Computed values

At the r²SCAN level, a regular Si atom (as a self-trapping site) near the interface of SiO2 on Si3N4 (0.8 Å into the amorphous SiO2 from interface 2, at a site bonded to 1 N + 3 O) (remark: one site in one model; one charge is only metastable; the same calculation in HSE06 missed its lab check) shows a 0/-1 CTL referenced to the VBM of amorphous Si₃N₄ of 3.88 eV.